Simulation summary

At the PET-OMAD-S (machine-learned potential) level, Y3PdHg2 (P-3m1) shows a B0 of 77 GPa.
At the HISS level, YZrCu2 (Fm-3m) (remark: doubtful) shows a B0 of 86 GPa.
According to PET-OMat-S (machine-learned potential), MgIn2GeN4 (I-42m) has a B0 of 129 GPa.
According to DFT-PBEsol, InNi2Ga (P4/mmm) has a B0 of 151 GPa.
At the PET-MAD-S 1.6 (machine-learned potential) level, Sr2Mg2Zn3AgSi4 (Cm) shows a B0 of 59 GPa.
At the PET-OMAD-S (machine-learned potential) level, Sr2Pb4Sb3As (Cm) shows a B0 of 33 GPa.
According to MACE-MPA-0+D3(BJ) (machine-learned potential), AgInSeTe (Cc) has a B0 of 44 GPa.
At the PET-OMat-S (machine-learned potential) level, PtIr2CuAl4 (P4mm) shows a B0 of 179 GPa.
At the DFT-PBEsol level, Ag3AuSn (Cm) shows a B0 of 112 GPa.
According to MACE-MPA-0 (machine-learned potential), Pb2AlNbO6 (P4/mmm) has a B0 of 166 GPa.
According to PET-MAD-S 1.6 (machine-learned potential), Sc3ZnAl2 (P4/mmm) has a B0 of 73 GPa.
According to PET-MAD-S 1.6 (machine-learned potential), Al5P2Sb3 (Imm2) has a B0 of 60 GPa.
According to MACE-MPA-0 (machine-learned potential), Sr4Zr3PbO12 (Im-3m) has a B0 of 143 GPa.
At the DFT-PBEsol level, AgGa4AlSe8 (P-42m) shows a B0 of 39 GPa.
According to DFT-PBEsol, Mg2La2Pd (I4/mmm) has a B0 of 45 GPa.
At the DFT-PBEsol level, half-Heusler ZrIrSb shows a B0 of 165 GPa.